zinc blende gallium phosphide, interstitial He (He(i)) diffusion, path: the lowest for long-range travel, charge 0
functional: DFT-PBEsol
remark: not checked against measurements
lowest eigenvalue of the saddle-point elastic dipole tensor relative to the orientation-averaged ground state (positive for lattice expansion): -2.3 eV
intermediate principal component of the activation elastic dipole, saddle point minus orientation-averaged ground state (positive if it expands the crystal): 3.1 eV
largest eigenvalue of ΔPij = Pij(saddle) − ⟨Pij(ground state)⟩ averaged over orientations (positive for lattice expansion): 3.1 eV

HCOO adsorbed on a (10-15) ruthenium surface already carrying 1.8 acetylacetonate groups per square nanometer, 1.69 nm² cell, acac: acetylacetonate
functional: optB88-vdW//rev-vdW-DF2
remark: the same calculation in rev-vdW-DF2 missed its lab check on clean surfaces; the clean surface's cell may differ in width
ΔΔE_ads vs. clean surface (positive = weaker binding): -0.12 eV

polar Pca2_1 ZrO2(001) slab between the (110) faces of two molybdenum electrodes shorted together, d = 8 cation planes, bcc Mo electrodes pseudomorphically strained to the film, abrupt single-domain model, fluorite-referenced polarization (cubic reference), per top-interface outermost cation −1/2 O, +1/2 F, polarization facing the top interface
functional: r2SCAN+rVV10
remark: not checked against measurements
out-of-plane electric field Ez inside the film (negative if antiparallel to P): 0.9 MV/cm

Si(001)-2×1 with H termination, reaction CH3(g) + H* → CH4(g) (abstraction by a radical) at a surface Si atom, 2.36 nm² supercell
functional: HSE06-D3(BJ)//r2SCAN+rVV10
remark: r2SCAN+rVV10 missed its lab check on barriers
activation energy Ea measured from the adsorbed state: 0.11 eV
ETS relative to the separated reactants: -0.05 eV
reverse barrier from the adsorbed products: 1.41 eV
overall ΔE‡ including the desorption step (greatest rise from any state to any that follows it): 0.17 eV

Y on a Hf site at the (-111) twin boundary of monoclinic HfO2, most stable site, charge -1, one solute atom per 1.32 nm²
functional: DFT-r2SCAN
remark: no finite-size charge correction; the two grains differ in potential
shortest Y–O interatomic distance involving the solute: 2.23 Å
Bader partial charge of the Y impurity atom: 2.25 e
Y solute Voronoi volume: 11.6 Å3

monoclinic gallium oxide, (C(O) + Li(i)) complex, charge 0, spin 1/2, on the O site with 4 Ga at a mean 2.01 Å, about C1 symmetry, nucleus: Ga with 5 O at 1.92 to 2.12 Å and 1 C at 2.23 Å, 2.23 Å from the atom with the most spin
functional: DD-PBE0 on HSE06 geometries
remark: this charge is never the stable one
CQ(⁶⁹Ga): -11.1 MHz
net spin within the atom's Voronoi cell: 0.076 electrons

low-density a-InGaZnO4 (ρ = 5.53 g/cm³), O atom (of those within 4 Å) whose 1s level changes most at an O vacancy (charge +2)
functional: r2SCAN with a full core hole
remark: such values missed their lab check; a learned potential made the glass; some sites include a lasting rearrangement of the glass
arithmetic mean of the oxygen K-edge onsets of 33 sites (defined at 0.25 Mb, 1 eV spectral broadening, energy axis calibrated with the measured ZnO peak): 531.80 eV
minimum O K-edge absorption onset over 33 sites (cross-section threshold 0.25 Mb, 1 eV broadening, calibrated to the measured ZnO peak): 530.36 eV
maximum O K-edge absorption onset over 33 sites (cross-section threshold 0.25 Mb, 1 eV broadening, calibrated to the measured ZnO peak): 533.22 eV
1σ width of the distribution of O K-edge absorption onset energies over 33 sites: 0.72 eV
O K-edge XANES onset at 0.25 Mb (mean of the 3 sites with 1 Ga and 3 Zn nearest neighbours, broadened by 1 eV, energy scale aligned to the measured ZnO peak): 532.46 eV
O K-edge XANES onset at 0.25 Mb (mean of the 5 sites with 2 In and 1 Ga nearest neighbours, broadened by 1 eV, energy scale aligned to the measured ZnO peak): 531.36 eV

H_i near the Al2O3/Al0.25Ga0.75N(0001) interface, 2.4 Å into the Al0.25Ga0.75N from interface 2, the N face, (000-1), of Al0.25Ga0.75N against Al2O3, bonded to 1 N at charge +1, bonded to 2 Al + 1 Ga at charge -1
functional: DFT-HSE06
remark: one site in one model; this method missed its lab check
effective correlation energy U (negative for negative-U behavior), charge state 0: -2.70 eV

diamond-cubic Ge in Fd-3m, S on Ge's site next to a vacancy of Ge, net spin 0 μB at charge 0 and 1 μB at charge -1
functional: HISS
remark: the spin is unsure; such barriers missed their lab check, and real ones can be far lower
ΔEb for e⁻ capture (Marcus), initial charge state 0: 0.65 eV
hole capture barrier from Marcus theory (initial charge state -1): 0.19 eV

RuCl4 adsorbed on Al-terminated RuAl(100) precovered with 16.7 H per nm², surface cell area 1.07 nm²
functional: rev-vdW-DF2
remark: the layer rearranges into a higher form than its reference, and a lower one may exist; it may split as it lands
net QTAIM charge on the adsorbate: -2.46 e
Δφ on adsorption: -0.12 eV
upper end of the adsorbate's harmonic vibrational spectrum: 268 cm-1

Bi at the Σ19 (116)[1-10] STGB in bcc Mo, solute at its minimum-energy site, area per solute 0.61 nm²
functional: DFT-r2SCAN
shortest Bi–Mo interatomic distance involving the solute: 2.72 Å
Bader partial charge of the Bi impurity atom: -0.21 e
Bi solute Voronoi volume: 21.2 Å3

H_i in the interfacial region of GeO2 on Ge(001), 5.0 Å from interface 1 in a-GeO2, bonded to 1 O for q = +1 and to 1 O for q = -1
functional: HISS
remark: one site in one model; includes a wider rearrangement of the stack; the H stays a proton, with its electrons on the stack's own atoms; not converged with the cell's size; its depth differs with its charge; the same calculation in HSE06 missed its lab check
effective correlation energy U (negative for negative-U behavior), charge state 0: 0.12 eV